First-principles data

Q: What does HISS give for a (10-11)-oriented alpha-quartz germanium dioxide surface (6.9 Å slab)?
A: The computed band gap is 4.33 eV.
As measured, bulk GeO2 (hexagonal, quartz type, P3121) has a band gap of 6.6 eV.

Q: What does HISS give for a (100)-oriented tetragonal YFePdSi2 surface (space group I-4m2) (5.9 Å slab)?
A: The computed band gap is 0.00 eV.

Q: What does HSE06 hybrid DFT give for the (100) surface of Zr2N2O (space group I4/mmm) (12.0 Å film)?
A: The computed band gap is 3.10 eV.

Q: What does DFT-LDA give for tetragonal K2CuO2 (space group I4/mmm)?
A: The computed band gap is 0.00 eV.

Task: estimate the r2SCAN meta-GGA result for a (110) slab of SrCa4Mg (~8 Å thick, indexed on the ordered crystal's axes, outermost Ca replaced by Ba).
Answer: computed band gap 0.00 eV

Task: estimate the HSE06 hybrid DFT result for triclinic CdBiAsO5 (space group P-1).
Answer: computed band gap 4.40 eV

Q: What does GW (G0W0@PBEsol) give for Co8P8Te5Se3 (space group P1)?
A: The computed band gap is 0.83 eV.

Task: estimate the HISS result for a (11-20)-oriented trigonal Zr2Pd3NiAl2 surface (space group P3m1) (8.4 Å slab).
Answer: computed band gap 0.00 eV

Task: estimate the TASK result for trigonal Ce2N2Se (space group P-3m1).
Answer: computed band gap 1.41 eV

Task: estimate the HSE06 hybrid DFT result for orthorhombic lithium orthoniobate (Li3NbO4) (space group Pmn2_1).
Answer: computed band gap 7.12 eV

Q: What does r2SCAN meta-GGA give for the (110) surface of NbVMn2 (space group P4/mmm) (4.1 Å film) (remark: doubtful)?
A: The computed band gap is 0.00 eV.

Q: What does HISS give for a (10-10) slab of SrLa2Cu6 (film thickness ca. 13 Å, Miller–Bravais indices {11-20} in the hexagonal parent, Ni substitution at the outermost Cu positions)?
A: The computed band gap is 0.00 eV.